Calculated properties

a single W adatom on Cu(111) with Ag in a quarter of its top layer by transition-state theory on PBEsol with r2SCAN+rVV10's prefactor (remark: not checked against measurements; the added element's arrangement is assumed; the prefactor is assumed, and may be tenfold off) => single-path rate of place exchange between adatom and surface atom at 25 °C 0.14 s⁻¹, single-path rate of place exchange between adatom and surface atom at 100 °C 62 s⁻¹, single-path rate of place exchange between adatom and surface atom at 250 °C 63000 s⁻¹, single-path rate of place exchange between adatom and surface atom at 400 °C 2.9e+06 s⁻¹